{"compound": "Zr2ZnN (zirconium zinc nitride)", "space_group": "No. 166", "system": "point defect Hf_{Zr}, 1 in 14", "method": "AM05", "electronic density of states near the Fermi level (within about 0.4 eV) [states/eV per atom]": 0.498}
{"compound": "TiNi12Sb3 (titanium nickel antimonide)", "space_group": "No. 123", "system": "point defect Au_{Ni} (site 2 of 5), 8.33% Au", "method": "DFT-HSE06", "electronic density of states near the Fermi level (within about 0.4 eV) [states/eV per atom]": 0.456}
{"compound": "beta-Mn-type Mo3Al2C", "method": "r2SCAN+rVV10", "electronic density of states near the Fermi level (within about 0.4 eV) [states/eV per atom]": 0.623}
{"compound": "Mg2Ag3In", "space_group": "Cmmm", "system": "neutral C interstitial, 36-atom cell", "method": "DFT (LDA)", "electronic density of states near the Fermi level (within about 0.4 eV) [states/eV per atom]": 0.272}
{"compound": "Ca-Zn compound CaZn11", "space_group": "No. 141", "system": "point defect Cd_{Zn} (site 1 of 3), 1 in 22", "method": "DFT-HSE06", "electronic density of states near the Fermi level (within about 0.4 eV) [states/eV per atom]": 0.176}
{"compound": "L12 MnPt3", "system": "point defect Ir_{Pt}, 8.33% Ir", "method": "DFT-r2SCAN", "electronic density of states near the Fermi level (within about 0.4 eV) [states/eV per atom]": 0.679, "spin polarization P close to the Fermi level [%]": 22.93, "largest single-site spin moment (m_max) [μ_B]": 3.961}
{"compound": "Ba-Pt-Cu compound BaPtCu", "space_group": "No. 187", "method": "optB88-vdW", "electronic density of states near the Fermi level (within about 0.4 eV) [states/eV per atom]": 0.443}
{"compound": "Co-Ni-Cu compound Co7Ni2Cu", "space_group": "No. 156", "method": "LDA (VWN)", "electronic density of states near the Fermi level (within about 0.4 eV) [states/eV per atom]": 1.025, "spin polarization P close to the Fermi level [%]": -55.12, "largest single-site spin moment (m_max) [μ_B]": 1.632}
{"compound": "Tl6Cd2BiSb (thallium cadmium bismuth antimonide)", "space_group": "No. 6", "method": "DFT-r2SCAN", "electronic density of states near the Fermi level (within about 0.4 eV) [states/eV per atom]": 0.465}
{"compound": "RbInPo", "space_group": "P21/m", "method": "DFT-PBEsol", "electronic density of states near the Fermi level (within about 0.4 eV) [states/eV per atom]": 0.093}
{"compound": "Y3Zn4Al7", "space_group": "P-1", "system": "neutral Zn vacancy (9-fold site), 28-atom cell", "method": "DFT-PBEsol", "electronic density of states near the Fermi level (within about 0.4 eV) [states/eV per atom]": 0.408}
{"compound": "Nb-Mo compound Nb7Mo5", "space_group": "No. 65", "system": "point defect V_{Mo}^{0} (next to 4 Mo and 4 Nb), 24-atom cell", "method": "r2SCAN+rVV10", "electronic density of states near the Fermi level (within about 0.4 eV) [states/eV per atom]": 0.910}